DFT results

With ωB97M-V//ωB97X-D3(BJ), we obtain for the gas-phase dissociation TiF4(py)⁻ (in loosely held pieces) → TiF4⁻ + pyridine (py: pyridine) (remark: not checked against measurements) a fragmentation energy at 0 K of 0.40 eV. With ωB97M-V//ωB97X-D3(BJ), we obtain for the gas-phase dissociation OF⁺ → O + F⁺ (remark: not checked against measurements) a fragmentation energy at 0 K of 7.03 eV. With ωB97M-V//ωB97X-D3(BJ), we obtain for the unimolecular decomposition ZnH(SH)⁻ → SH + ZnH⁻ in vacuum (remark: not checked against measurements) a fragmentation energy at 0 K of 2.97 eV. Calculations on the gas-phase dissociation HfCl4(NHMe2)⁻ → HfCl4⁻ + HNMe2 with ωB97M-V//ωB97X-D3(BJ) (remark: not checked against measurements) yield a fragmentation energy at 0 K of 0.75 eV. Calculations on the CBrI⁻ + Br dissociation channel of isolated CBr2I⁻ with ωB97M-V//ωB97X-D3(BJ) (remark: not checked against measurements) yield a fragmentation energy at 0 K of 2.61 eV. Calculations on the gas-phase dissociation SnMe3(O2CH)⁺ → SnMe2(O2CH) + CH3⁺ with ωB97M-V//ωB97X-D3(BJ) (remark: not checked against measurements) yield a fragmentation energy at 0 K of 4.13 eV. With ωB97M-V//ωB97X-D3(BJ), we obtain for the gas-phase unimolecular decomposition of the ICN cation to CI + N⁺ (parent molecule: cyanogen iodide) (remark: not checked against measurements) a fragmentation energy at 0 K of 12.18 eV. Calculations on the gas-phase dissociation Si(OMe)3(StBu)⁺ → Si(OMe)2(StBu)⁺ + OCH3 with ωB97M-V//ωB97X-D3(BJ) (remark: not checked against measurements) yield a fragmentation energy at 0 K of 2.59 eV. Calculations on the gas-phase dissociation InMe2(NMe2)⁻ → InMe(NMe2)⁻ + CH3 with ωB97M-V//ωB97X-D3(BJ) (remark: not checked against measurements) yield a fragmentation energy at 0 K of 1.46 eV. Calculations on the SiI⁻ + I dissociation channel of isolated SiI2⁻ with ωB97M-V//ωB97X-D3(BJ) (remark: not checked against measurements) yield a fragmentation energy at 0 K of 3.11 eV. With ωB97M-V//ωB97X-D3(BJ), we obtain for the reaction RuCl2(CO)4⁺(g) → RuCl2(CO)3⁺(g) + CO(g) (remark: not checked against measurements) a fragmentation energy at 0 K of 1.32 eV. Calculations on the gas-phase dissociation Ta(NEt2)⁻ → Ta + NEt2⁻ with ωB97M-V//ωB97X-D3(BJ) (remark: not checked against measurements; an atom's spin-orbit lowering may be too small) yield a fragmentation energy at 0 K of 2.87 eV. Calculations on gas-phase cleavage of SnCl2(NH2)2⁺ into SnCl2(NH2) and NH2 with charge retention on NH2 with ωB97M-V//ωB97X-D3(BJ) (remark: not checked against measurements) yield a fragmentation energy at 0 K of 4.86 eV. With ωB97M-V//ωB97X-D3(BJ), we obtain for the gas-phase dissociation CF3C≡CH⁺ → CF3CC + H⁺ (parent molecule: 3,3,3-trifluoropropyne) (remark: not checked against measurements) a fragmentation energy at 0 K of 7.69 eV. Calculations on the reaction AlH2(NH2)⁺(g) → AlH2⁺(g) + NH2(g) with ωB97M-V//ωB97X-D3(BJ) (remark: not checked against measurements) yield a fragmentation energy at 0 K of 2.21 eV. With ωB97M-V//ωB97X-D3(BJ), we obtain for the gas-phase dissociation Re(OH)2⁺ → Re(OH)⁺ + OH (remark: not checked against measurements; includes a large, rough spin-orbit shift; a ground state's spin is unsure) a fragmentation energy at 0 K of 4.86 eV. Calculations on the gas-phase fragmentation [RuH3]⁺ (rearranged structure) → H⁺ + RuH2 with ωB97M-V//ωB97X-D3(BJ) (remark: not checked against measurements) yield a fragmentation energy at 0 K of 8.29 eV. With ωB97M-V//ωB97X-D3(BJ), we obtain for the gas-phase dissociation GeMe(SiH3)⁺ → GeMe + SiH3⁺ (remark: not checked against measurements) a fragmentation energy at 0 K of 2.70 eV. With ωB97M-V//ωB97X-D3(BJ), we obtain for the gas-phase dissociation AlH(OtBu)⁺ (rearranged) → AlH + OtBu⁺ (rearranged) (remark: not checked against measurements) a fragmentation energy at 0 K of 2.70 eV. With ωB97M-V//ωB97X-D3(BJ), we obtain for the gas-phase unimolecular decomposition of the ZrBr3 cation to ZrBr2 + Br⁺ (remark: not checked against measurements) a fragmentation energy at 0 K of 8.44 eV. With ωB97M-V//ωB97X-D3(BJ), we obtain for the reaction ZrCl4(AsH3)⁺(g) → ZrCl3(AsH3)⁺(g) + Cl(g) (remark: not checked against measurements) a fragmentation energy at 0 K of 1.66 eV. With ωB97M-V//ωB97X-D3(BJ), we obtain for the gas-phase dissociation ZnCl(NEt2)⁻ → ZnCl + NEt2⁻ (remark: not checked against measurements) a fragmentation energy at 0 K of 2.71 eV. Calculations on the gas-phase dissociation Mo(O)EtCl⁺ → Mo(O)Et⁺ (rearranged) + Cl with ωB97M-V//ωB97X-D3(BJ) (remark: not checked against measurements; a ground state's spin is unsure) yield a fragmentation energy at 0 K of 4.13 eV. Calculations on the gas-phase dissociation ZrCl3(NHtBu)⁺ → ZrCl3 + NHtBu⁺ (rearranged) with ωB97M-V//ωB97X-D3(BJ) (remark: not checked against measurements) yield a fragmentation energy at 0 K of 0.29 eV. With ωB97M-V//ωB97X-D3(BJ), we obtain for the gas-phase dissociation Hf(NH2)3(NMe2)⁺ → Hf(NH2)2(NMe2) + NH2⁺ (remark: not checked against measurements) a fragmentation energy at 0 K of 8.52 eV. Calculations on the reaction TiCl(NH2)2⁺(g) → Ti(NH2)2⁺(g) + Cl(g) with ωB97M-V//ωB97X-D3(BJ) (remark: not checked against measurements) yield a fragmentation energy at 0 K of 3.99 eV. With ωB97M-V//ωB97X-D3(BJ), we obtain for the gas-phase dissociation AlPhCl2⁻ → AlPhCl + Cl⁻ (remark: not checked against measurements) a fragmentation energy at 0 K of 2.47 eV. Calculations on the gas-phase dissociation InCpMe⁻ (rearranged) → InCp + CH3⁻ with ωB97M-V//ωB97X-D3(BJ) (remark: not checked against measurements) yield a fragmentation energy at 0 K of 1.97 eV. With ωB97M-V//ωB97X-D3(BJ), we obtain for the gas-phase dissociation TiEtCl⁻ (rearranged) → TiEt + Cl⁻ (remark: not checked against measurements; a ground state's spin is unsure) a fragmentation energy at 0 K of 2.15 eV. Calculations on the gas-phase dissociation Ni(EtCp)(OH)⁺ → Ni(OH)⁺ + EtCp with ωB97M-V//ωB97X-D3(BJ) (remark: not checked against measurements; spin-contaminated) yield a fragmentation energy at 0 K of 3.96 eV. With ωB97M-V//ωB97X-D3(BJ), we obtain for the gas-phase dissociation TaCl(OH)⁺ → TaCl⁺ + OH (remark: not checked against measurements) a fragmentation energy at 0 K of 5.83 eV. Calculations on the gas-phase dissociation SbHMe⁻ → SbH⁻ + CH3 with ωB97M-V//ωB97X-D3(BJ) (remark: not checked against measurements) yield a fragmentation energy at 0 K of 2.03 eV.